First-principles data

formula, space group, functional, unscreened plasma energy of free electrons [eV], least unscreened plasma energy over polarisations [eV], lowest plasmon [eV], plasmonic quality −ε1/ε2 at 633 nm, sunlight absorbed by an opaque piece [%], daylight through a 10 nm film [%]
Cu6AlSi, P4/mmm, r²SCAN, 7.61, 7.22, 18.08, 1.1, 26, 38